Simulation summary

- Al2InAs2Sb (space group Imm2), under uniaxial strain of +1.6% in the [010] direction, other dimensions fixed: GGA-PBEsol mean distance to the nearest neighbour 2.541 Å, shortest distance from As to its first shell of neighbours 2.480 Å, longest distance from As to its first shell of neighbours 2.660 Å